DFT results

r2SCAN gives polar orthorhombic (Pca21) ZrO2 with Sc on 12.5% of the cation sites and Nb on 12.5% of the cation sites (stress-free, one quasi-random Zr24Sc4Nb4O64 cell) (remark: not checked against measurements) an a-axis lattice constant of 5.268 Å, a b-axis lattice parameter of 5.038 Å and a lattice constant c of 5.072 Å.
PBEsol gives the band of the antisymmetric N-C stretch of CH3 bonded to N (mixed with the skeletal bend at Hf bonded to five N; rock of CH3 bonded to N; 2 modes per cell) at the reacting site after the step N-H* + Hf(NMe2)4 → N-Hf(NMe2)3* + HNMe2 on β-Si₃N₄(0001) with 6.0 NH₂/nm² and 6.0 NH/nm² (cell covering 1.5 square nanometres) (remark: such values missed their lab check in r2SCAN+rVV10; the product may have lower forms) a harmonic vibrational frequency (intensity-weighted average) of 1171 cm⁻¹.
r²SCAN with semicore states gives an O atom (bonded to 3 In at 2.09 to 2.10 Å) in amorphous In-Ga-Zn-O (In:Ga:Zn = 3:1:1) (non-defective cell, melt-quench realization 3) (remark: such values missed their lab check; a learned potential made the glass) a nuclear quadrupole coupling constant C_Q of ¹⁷O of 5.35 MHz.
r²SCAN+rVV10 gives CH₃/Si(100)-p(2×2), clean surface with buckled dimers (intact molecule, surface coverage 0.85 nm^-2) a sum of the net atomic Bader charges over the adsorbate of -0.67 e, an adsorption-induced change in vacuum level, ΔE_vac of -0.25 eV and an absolute net spin population of the adsorbate from Hirshfeld analysis of 0.00 μ_B.